Calculated properties

Q: What does WC give for a free-standing 2D crystal of GeSe2?
A: The mean in-plane Young's modulus of the sheet is 47.88 N/m.

Task: estimate the SevenNet-0 (machine-learned potential) result for a free-standing 2D crystal of MoTe2.
Answer: mean in-plane Young's modulus of the sheet 44.22 N/m

Q: What does DFT (PBE) give for a free-standing 2D crystal of WO2?
A: The mean in-plane Young's modulus of the sheet is 231.0 N/m.

Task: estimate the PBE+D3 result for a free-standing 2D crystal of CdCl2.
Answer: mean in-plane Young's modulus of the sheet 27.61 N/m

Task: estimate the PW91 result for a free-standing 2D crystal of CdI2.
Answer: mean in-plane Young's modulus of the sheet 20.77 N/m

Q: What does DFT (PBE) give for a free-standing 2D crystal of InGaTe2?
A: The mean in-plane Young's modulus of the sheet is 45.53 N/m.

Q: What does DFT (PBEsol) give for a free-standing 2D crystal of PbCl2?
A: The mean in-plane Young's modulus of the sheet is 15.79 N/m.

Task: estimate the PET-OMAD-S (machine-learned potential) result for a free-standing 2D crystal of PbSe.
Answer: mean in-plane Young's modulus of the sheet 16.64 N/m

Task: estimate the CHGNet 0.3.0 (machine-learned potential) result for a free-standing 2D crystal of GeSe (remark: doubtful: it relaxed to a cell whose proportions differ from the given one's by over 8%).
Answer: mean in-plane Young's modulus of the sheet 15.57 N/m

Q: What does DFT (PBE) give for a sheet of MoSSe?
A: The mean in-plane Young's modulus of the sheet is 113.5 N/m.

Task: estimate the PET-OMAD-S (machine-learned potential) result for a free-standing 2D crystal of Sb2Te3.
Answer: mean in-plane Young's modulus of the sheet 40.32 N/m

Task: estimate the MACE-MPA-0 (machine-learned potential) result for a free-standing 2D crystal of BiGaSeTe2.
Answer: mean in-plane Young's modulus of the sheet 44.80 N/m